Calculated properties

Within r2SCAN, ScZrMn$_4$ [F-43m] (remark: doubtful: the cells may be in different spin or electronic states, so their differences needn't come from the stated change; without LO-TO splitting) is found to have a top zone-centre optical mode of 316 1/cm.